Compound  System  Method  Remark  Ti 2p3/2 binding energy (referenced to the Fermi level, calibrated to one measured line) [eV]
bare TiN(100)  surface Ti atom (bonded to 5 N, and to N of the adsorbate; 0.1 Å below the adsorbate-free surface's top heavy atom) beside intact adsorbed trimethyl(pyrrolidino)silane, coverage 0.86 per nm²  PBEsol ΔSCF on r²SCAN+rVV10 geometries  its lab check passed, but had no case like this; its calibration, in a metal, may not carry over  454.90
clean C54-TiSi2(001)  surface Ti atom (bonded to H and 8 Si; 0.1 Å above the adsorbate-free surface's top heavy atom) beside intact adsorbed SiH4, coverage 0.64 per nm²  PBEsol ΔSCF on r²SCAN+rVV10 geometries  its lab check passed, but had no case like this; the thin slab distorts; the surface is metastable, as it has a lower form; its calibration, in a metal, may not carry over  453.89